Compound & Theory & Result \\
\hline
a single Bi adatom on Ru(10-10) & PBEsol & d_min(adatom–Ru) at the saddle point of the lowest-energy hopping path 2.60 angstrom; height h at the TS of the most favorable hop, above the top atom of the clean surface 1.78 angstrom; Bader charge at the transition state for the most favourable hop 0.23 e; absolute Hirshfeld spin moment of the adatom at the saddle point of the easiest hop 0.00 μ_B \\
Ge adatom on bare RuAl(110) & rev-vdW-DF2 & distance to the closest Ru atom at the energetically most favorable site 2.39 angstrom; zad − z_top(clean) at the lowest-energy site 1.85 angstrom; Bader charge in the ground-state adsorption site 0.07 e; absolute Hirshfeld spin moment of the adatom at its most stable site 0.00 μ_B \\